Computed values

At the HSE06 + SOC level, P4 Si1 Sn1 Zn2 (I-4) shows a undoped carriers of each sign (900 K) of 4.9e+14 per cm³.